Computed values

Compound, System, Functional, H-C distance at the transition state (a bond that the reaction forms) [Å], O-H distance at the transition state (a bond that the reaction breaks) [Å], Ga-C distance at the transition state (a bond that the reaction breaks) [Å], Lower bound on the transition state's imaginary frequency [cm-1]
bixbyite-structure In2O3(111) surface hydroxylated with 3.4 bridge-bonded OH per nm², "reaction O-H* + O-GaEt2* → (O)2GaEt* + C2H6 (later ligand exchange; following O-H* + GaEt3 → O-GaEt2* + C2H6; the grafted Ga is bonded to one O and one OH of the surface), A = 1.78 nm² per surface cell", r²SCAN+rVV10, 1.41, 1.30, 2.27, 1460